Calculated properties

compound & symmetry & system & method & remark & result \\
\hline
α-cristobalite SiO2(101) with 4.9 single silanols per nm² & - & band of the rock of CH3 bonded to Si (mixed with the antisymmetric Si-C stretch of CH3 bonded to Si; the 2nd highest in wavenumber of 3 such; 2 modes per cell) at the reacting site before the step O-SiMe3* + SiCl4 → O-SiCl3* + SiMe3Cl (earlier: SiMe3(NMe2) binds at O-H and loses NMe2 as HNMe2), 1.6 nm² cell & PBEsol & not checked against measurements; rough, from few k-points & in-plane IR intensity per cell (x + y) 86 km/mol \\
O segregated to the Σ17 (530)[001] symmetrical tilt grain boundary in body-centered cubic W & - & solute in interstitial positions, 1.14 per nm² of boundary area & LAK + Landauer transport & the same calculation in r2SCAN missed its lab check on pure metals' clean boundaries; the solute changed the boundary's structure; may not be converged & solute contribution to the specific grain boundary resistance -0.080 fΩ m²; area-specific resistance 1.69 fΩ m²; average electron reflection coefficient 55.4 %; area-normalised Landauer conductance, G/A 0.3275 ×10¹⁵ S/m² \\
amorphous In-Ga-Zn oxide (In:Ga:Zn = 1:4:1) & - & O atom (neighbours Ga at 1.96 Å (which has 5 O), Ga at 1.96 Å (5 O), In at 2.22 Å (5 O)), defect-free, quenched sample 1, 1 eV broadening, energy scale calibrated to ZnO's measured peak & r2SCAN with a full core hole & not checked against measurements; a learned potential made the glass & O K-edge XAS peak cross-section (1st of 3 peaks) 1.10 Mb; O K-edge XAS peak cross-section (peak 2 of 3) 0.74 Mb; O K-edge XANES intensity at the top of peak 3 of 3 (as a cross section) 0.74 Mb \\
H interstitial near the amorphous Al$_{2}$O$_{3}$/bixbyite In$_{2}$O$_{3}$(001) interface & - & 0.9 Å into the bixbyite In2O3 from interface 1, bonded to 1 O at charge +1, bonded to 1 Al + 1 In at charge -1 & r2SCAN & one site in one model; shallow levels aren't counted; includes a wider rearrangement of the stack; its depth differs with its charge & stable charge state across the band gap of bixbyite In$_{2}$O$_{3}$ 1 e \\
fluorine-passivated Si(100)-2×1 surface with a single F on every dimer atom & - & F atom (in CF2; bonded to C; one of 2 alike) of reacted CF2 (inserted into a surface Si-Si bond), θ = 0.85 nm⁻² & r2SCAN+rVV10 & other products may be lower & bond distance R(F–C) 1.39 angstrom; perpendicular height above the outermost heavy atom of the adsorbate-free substrate 0.3 angstrom \\
clean GaAs(110) & - & reaction PH3(g) → PH2* + H* (dissociative adsorption; PH2 goes to the Ga atom and H to the As atom) at two top atoms that face each other across a trough (bare Ga and bare As), 1.35 nm² cell & transition-state theory on rev-vdW-DF2//r2SCAN+rVV10 & r2SCAN+rVV10 missed its lab check on barriers & log10 of the reaction rate per free site in s⁻¹ from the gas at 1 Torr and 400 °C 2.4; log10 of the reaction rate per free site in s⁻¹ from the gas at 1 Torr and 550 °C 2.4; log10 of the reaction rate per free site in s⁻¹ from the gas at 1 Torr and 700 °C 2.4; log10 k (s⁻¹) for barrier crossing from the adsorbed state, 400 °C 8.2; log10 k (s⁻¹) for barrier crossing from the adsorbed state, 550 °C 9.0; log10 k (s⁻¹) for barrier crossing from the adsorbed state, 700 °C 9.5 \\
gas-phase dissociation Pt(CO)3(NMe3)⁻ (in loosely held pieces) → Pt(CO)2(NMe3)⁻ (as loosely held pieces) + CO & - & - & ωB97M-V//ωB97X-D3(BJ) & not checked against measurements & dissociation energy at 0 K 1.17 eV \\
antipolar orthorhombic HfO$_{2}$ (space group Pbca) in which gadolinium substitutes for 12.5% of the cations and fluorine for 6.25% of the anions & - & no applied stress, one SQS realization with cell contents Hf$_{28}$Gd$_{4}$O$_{60}$F$_{4}$ & PBEsol & not checked against measurements & energy relative to the polar orthorhombic Pca2_1 phase -11.8 meV per formula unit \\
rutile TiO2 with 1 Sc for Ti and 1 P for Ti in 16 formula units & - & lowest arrangement found, stress-free, space group Cm, the ideal rutile cell's axes a ≤ b & PBEsol & not checked against measurements; functionals disagree on whether it's polar; the cell is polar, so this may be a frozen ferroelectric's response; undoped rutile TiO2 comes out much too soft; includes local shifts around the defects & ionic polarization calculated from formal charges 6.9 μC/cm2 \\
amorphous InGaZnO4 (cooled at 3 K/ps) & - & Ga atom (bonded to 4 O; 3.06 Å from the defect) at an O vacancy with one H 3.4 Å away (charge -1; as H on metal; the missing O was bonded to 2 Ga and 2 Zn; the metals nearest to the vacant site are Zn at 1.3 Å, Zn at 1.6 Å, Ga at 2.3 Å, In at 2.8 Å and Ga at 3.2 Å) & r2SCAN & such values missed their lab check; a learned potential made the glass; it may ionize in a larger cell; metals trap two of the electrons, and in HSE06 such forms are almost never as stable as charge +1; the sign means little, as η is near 1 & NQCC C_Q for Ga-71 -6.4 MHz; asymmetry parameter η of the electric field gradient tensor 1 \\
H interstitial near the GeO$_{2}$–Ge(111) interface & - & 6.2 Å into Ge, measured from interface 1, 2 Ge bonds (q = +1), 1 Ge bonds (q = -1) & r2SCAN & one site in one model; the same calculation in HSE06 missed its lab check & U_eff (q = 0) -0.22 eV \\
tetragonal hafnium silicate & I4$_{1}$/amd & Re on the Hf site & r2SCAN with HSE06 band edges & spin-orbit coupling matters here, and is left out; less sure for a partly filled d or f shell; the host's gap may be too narrow & acceptor ionization energy (0/−) 4.58 eV; E$_{CBM}$ - E(0/−) 2.66 eV; E(−/2−) - E$_{VBM}$ 6.04 eV; E$_{CBM}$ - E(−/2−) 1.20 eV \\
reaction of Co(acac)2 with SiH$_{2}$I$_{2}$ in the gas phase to give Co(acac)I and SiH$_{2}$IOC(CH$_{3}$)(CHC(CH$_{3}$)(O)) & - & acac: acetylacetonate & PBE0-D3(BJ)//ωB97X-D3(BJ) & not checked against measurements & heat of reaction ΔH at 298 K 22.7 kJ mol⁻¹ \\
BN & F-43m & Fe on B's site, charge +1 & PBEsol (partly with r2SCAN force constants) + T-matrix & not checked against measurements; the defect's scattering is probably a little low; a charged defect's resonance can depend on the cell's size; from a small supercell, whose images affect the defect strongly & lowest resonant phonon-scattering frequency, sharp or broad, from the scattering phase shifts 7.6 THz \\
excess Y atom in non-crystalline Ti$_{47}$N$_{33}$O$_{20}$ & - & relaxation started from the biggest holes in the network, averaged over sites & PBEsol on r2SCAN geometries & not checked against measurements; a learned potential made the glass & solution energy relative to bulk Y -1.69 eV \\
hydroxylated monoclinic ZrO2(-111), with 4.5 bridging OH per nm² & - & C atom (bonded to 3 H and Hf) of intact adsorbed Hf(MeCp)2Me(OMe), coverage 0.75 per nm² & PBEsol ΔSCF on r2SCAN+rVV10 geometries & its lab check passed, but had no case like this & E$_{B}$(C 1s) (adsorbate-free surface E$_{vac}$ = 0, calibrated to one experimental line) 287.74 eV \\
non-crystalline In–Ga–Zn oxide with [In]:[Ga]:[Zn] = 1:3:2 & - & O atom (bonded to 1 In and 3 Zn; 2.87 Å from the defect) at an O vacancy holding two H (charge +2; as one H on metal and a hydroxyl; the missing O was bonded to 1 Ga and 3 Zn; nearest metals Zn at 1.8 Å, Zn at 1.9 Å, Ga at 2.2 Å, Zn at 2.9 Å and Ga at 3.3 Å) & r2SCAN & not checked against measurements; a learned potential made the glass; without the cell's charged background, about 0.2 eV higher per unit of positive charge; with the core hole its sign may differ & ΔE$_{B}$(O 1s, initial state) with respect to the pristine-film O average 0.09 eV; initial-state O 1s core-level binding energy shift relative to the same atom in the defect-free structure 0.21 eV \\
hexagonal titanium diboride & P6/mmm & Cd diffusing interstitially & optB86b-vdW on r2SCAN geometries & not checked against measurements; may not be converged with the cell's size & solution energy at the highest saddle point, relative to bulk Cd 15.32 eV \\
β-Si$_{3}$N$_{4}$(0001) surface with 6.0 F atoms and 6.0 NH groups per nm² & - & etch step (*N)2(*NH)SiF + HCl(g) → (*N)(*NH)SiClF + *NH (HCl breaking the Si-N back bond (to *N)), simulation cell of 1.50 nm² & RPBE//r2SCAN+rVV10 & not checked against measurements & E$_{ads}$ = E(surface + reactant) − E(surface) − E(reactant) 0.09 eV; product energy minus the sum of the isolated reactant energies 2.13 eV; net energy change from non-interacting reactants to product at the preferred site among those tested 0.96 eV \\
Si$_{3}$H$_{8}$* → SiH$_{3}$SiHSiH$_{3}$* + H* on the Si-terminated NbSi$_{2}$(10$\bar{1}$2) surface with 7.8 CH$_{3}$/nm² preadsorbed & - & in-plane cell area 1.53 nm² & harmonic transition-state theory on RPBE//rev-vdW-DF2 & the surface itself rearranges; the layer rearranges into a higher form than its reference, and a lower one may exist; an adsorbed state may be short-lived; the barrier may be too high, as the path starts above the reactants' lowest state; may include a further rebuilding of the surface & 300 °C reverse rate constant per site at unit coverages, log10(k/s⁻¹) 5.8 \\
bixbyite yttrium oxide & - & vacancy on the Y sublattice adjacent to Ge on the Y site, charge -1, spin 1/2, on the Y site with 6 O at a mean 2.28 Å and the Y site with 6 O at a mean 2.28 Å, about C1 symmetry, nucleus: O with 4 Y at 2.20 to 2.33 Å, 2.89 Å from the atom with the most spin & HSE06 & this charge is never the stable one & Fermi contact hyperfine coupling a$_{iso}$ of ¹⁷O -6.79 MHz; electron–nuclear dipolar coupling constant T for ¹⁷O (A∥ = A$_{iso}$ + 2T) -4.77 MHz; C$_{Q}$(¹⁷O) 0.71 MHz; η$_{Q}$ 0.59; net unpaired spin inside the atomic Voronoi polyhedron 0.025 electrons; s-orbital spin population in the atom's PAW sphere 0.001 electrons \\
a free-standing (001) film of 4 cation layers cut from polar orthorhombic (Pca21) Hf0.5Zr0.5O2 & - & polar axis c, Hf and Zr in alternate planes, with 2 H2O taken up on each face per 26 Å² cell & r2SCAN+rVV10 & not checked against measurements; it may have no barrier to the lower form; only metastable & d_1,2 (cation layers numbered from the P+ surface) 2.589 angstrom; d_2,3 (cation layers numbered from the P+ surface) 2.538 angstrom; d_3,4 (cation layers numbered from the P+ surface) 2.693 angstrom \\
fluorinated monoclinic HfO$_{2}$($\bar{1}$11) surface with 18.3 F atoms per nm² & - & recoil ejection of O from the surface, O atom 1.84 Å below the topmost atom, with 3 O-Hf bonds to the surface, recoil along the outward surface normal, 1.31 nm² cell, 0 K & r2SCAN molecular dynamics & not checked against measurements & E$_{th}$ for recoil ejection 11.1 eV; recoil threshold energy normalised by the frozen-atom removal energy 1.12 \\
zinc-blende ZnS & F-43m & Ti on Zn's site & HSE06 & - & shortest Ti–S separation, defect charge +2 2.28 angstrom; displacement of Ti from the lattice site in charge state +2 0.05 angstrom; shortest Ti–S separation, defect charge +1 2.35 angstrom; displacement of Ti from the lattice site in charge state +1 0.06 angstrom; shortest Ti–S separation, defect charge 0 2.42 angstrom; displacement of Ti from the lattice site in charge state 0 0.03 angstrom \\